DFT results

Calculations on the silver magnesium gallium telluride Ag2MgGaTe4 [I-4] with r2SCAN+rVV10 yield a mean Bader basin volume (Ag) of 24.9 Å³, a mean Bader basin volume (Mg) of 7.7 Å³, a mean Bader basin volume (Ga) of 18.1 Å³ and a mean Bader basin volume (Te) of 43.3 Å³.
Calculations on intermetallic NiPt [R-3m] with r²SCAN yield an absorption of a small sphere in water (400 to 700 nm) of 14 μm²/μm³ and an absorption of a small sphere in water (700 to 1350 nm) of 3.0 μm²/μm³.
With r²SCAN, we obtain for intermetallic Nb3V4Fe2 [P-1] a magnetisation of 0.19 T and a spin polarisation at Fermi level of 33 %.
Calculations on C17H11Cl2N3O [P-1] with r2SCAN+rVV10 shifted to the HSE06 gap yield a theoretical onset above band gap of 0.08 eV, an onset of direct absorption at 10 per μm of 3.19 eV, a direct absorption at 589 nm of 0.00 per μm and an efficiency of an ideal solar cell 0.5 μm thick by direct absorption of 2.8 %.